| Compound | Space group | Method | Remark | Excess enthalpy over a mechanical mixture of P4/mmm Ba₂SnTiO₆ and P4/mmm Sr₂SnTiO₆ [meV/atom] |
|---|---|---|---|---|
| BaSrSnTiO₆ | Pmmm, orthorhombic | rigid-ion Morse (force field) | doubtful: the cell and its end members may not have kept one structure | 1.851 |